Computed values

Crystal & Symmetry & System & Theory & Electronic DOS in a window of about ±0.4 eV centered on the Fermi energy [states/eV per atom] \\
\hline
Ti5Ta3C4 & Cm & B replacing C (BC) (next to 2 Ta and 4 Ti), 1/8 substitution & DFT-r2SCAN & 0.564 \\